Calculated properties

Calculations on MgSc2Ta3N6 [C2/m] with r²SCAN yield a ρ × λ (worst axis) of 28.1 ×10⁻¹⁶ Ω m². With r²SCAN, we obtain for the Sr-In-Sn compound SrIn3Sn [Cmcm] a ρ × λ (worst axis) of 59.9 ×10⁻¹⁶ Ω m². Calculations on the La-In-Sn compound LaIn2Sn2 [Cmcm] with r²SCAN yield a ρ × λ (worst axis) of 15.6 ×10⁻¹⁶ Ω m². Calculations on YSn2Ge (yttrium tin germanide) [P4/mmm] with r²SCAN yield a ρ × λ (worst axis) of 10.6 ×10⁻¹⁶ Ω m². With r²SCAN, we obtain for the Y-Rh-Al compound YRh4Al8 [I4/mmm] a ρ × λ (worst axis) of 19.5 ×10⁻¹⁶ Ω m². Calculations on the Mo-Ru-Zn compound MoRuZn [I4mm] with r²SCAN yield a ρ × λ (worst axis) of 20.6 ×10⁻¹⁶ Ω m². With r²SCAN, we obtain for Mg [I4/mmm] a ρ × λ (worst axis) of 9.78 ×10⁻¹⁶ Ω m². With r²SCAN, we obtain for Au2ZrGe (gold zirconium germanide) [P4/mmm] a ρ × λ (worst axis) of 40.0 ×10⁻¹⁶ Ω m². Calculations on the Sc-Mg compound ScMg2 [I4/mmm] with r²SCAN yield a ρ × λ (worst axis) of 14.4 ×10⁻¹⁶ Ω m². Calculations on RhV2Te6 (rhodium vanadium telluride) [C2/m] with r²SCAN+rVV10 yield a ρ × λ (worst axis) of 198 ×10⁻¹⁶ Ω m². With r²SCAN, we obtain for Ir4Ge5 (iridium germanide) [P21/m] a ρ × λ (worst axis) of 80.5 ×10⁻¹⁶ Ω m². With r²SCAN, we obtain for CaLa2Ni [Cmcm] a ρ × λ (worst axis) of 36.6 ×10⁻¹⁶ Ω m². With r²SCAN, we obtain for Y3ZrZn2 [P4/mmm] a ρ × λ (worst axis) of 23.2 ×10⁻¹⁶ Ω m². With r²SCAN, we obtain for the Mg-Zr-Zn compound Mg3ZrZn4 [P4/mmm] a ρ × λ (worst axis) of 21.9 ×10⁻¹⁶ Ω m². Calculations on La2TiRh3As4 (lanthanum titanium rhodium arsenide) [P-4m2] with r²SCAN yield a ρ × λ (worst axis) of 211 ×10⁻¹⁶ Ω m². Calculations on La5Ru19P12 (lanthanum ruthenium phosphide) [P-62m] with r²SCAN yield a ρ × λ (worst axis) of 78.5 ×10⁻¹⁶ Ω m². With r²SCAN, we obtain for Sc5Zr3 [Cmmm] a ρ × λ (worst axis) of 28.7 ×10⁻¹⁶ Ω m². Calculations on the Ca-Pd-Ag-Sn compound Ca2Pd3AgSn4 [P-4m2] with r²SCAN yield a ρ × λ (worst axis) of 23.9 ×10⁻¹⁶ Ω m². With r²SCAN, we obtain for BaFe2Si2 (barium iron silicide) [I4/mmm] a ρ × λ (worst axis) of 200 ×10⁻¹⁶ Ω m². With r²SCAN, we obtain for the Ca-Au-Sn compound CaAu2Sn2 [P4/nmm] a ρ × λ (worst axis) of 18.1 ×10⁻¹⁶ Ω m². Calculations on InAs3 (indium arsenide) [R-3m] with r²SCAN yield a ρ × λ (worst axis) of 61.9 ×10⁻¹⁶ Ω m². With r²SCAN, we obtain for Co5Zn2GeB2 [P4/mbm] a ρ × λ (worst axis) of 38.6 ×10⁻¹⁶ Ω m². With r²SCAN, we obtain for the Pt-Cu-Zn compound PtCu6Zn [P4/mmm] a ρ × λ (worst axis) of 11.3 ×10⁻¹⁶ Ω m². Calculations on the Ni-Rh-Zn compound Ni3RhZn [P21/m] with r²SCAN yield a ρ × λ (worst axis) of 12.2 ×10⁻¹⁶ Ω m² and a spin polarization P of the electric current of 53 %. Calculations on LaYRh2Ge4 [Immm] with r²SCAN yield a ρ × λ (worst axis) of 73.8 ×10⁻¹⁶ Ω m². Calculations on the Y-Pt-Zn compound Y3Pt8Zn [R3m] with r²SCAN yield a ρ × λ (worst axis) of 19.5 ×10⁻¹⁶ Ω m². Calculations on NbNi4Ge2 (niobium nickel germanide) [P42/mnm] with r²SCAN yield a ρ × λ (worst axis) of 19.7 ×10⁻¹⁶ Ω m². With r²SCAN, we obtain for the Zr-Al compound ZrAl5 [Cmmm] a ρ × λ (worst axis) of 15.1 ×10⁻¹⁶ Ω m². Calculations on the Hf-Zr-Ag compound HfZr4Ag [P4/mmm] with r²SCAN yield a ρ × λ (worst axis) of 27.8 ×10⁻¹⁶ Ω m². Calculations on TaMnPt2 [P4/mmm] with r²SCAN yield a ρ × λ (worst axis) of 19.7 ×10⁻¹⁶ Ω m² and a spin polarization P of the electric current of -66 %. Calculations on CaPt7Bi2P2 [I4/mmm] with r²SCAN yield a ρ × λ (worst axis) of 24.3 ×10⁻¹⁶ Ω m². With r²SCAN, we obtain for LaPdAl2Ge (lanthanum palladium aluminum germanide) [I4mm] a ρ × λ (worst axis) of 26.7 ×10⁻¹⁶ Ω m².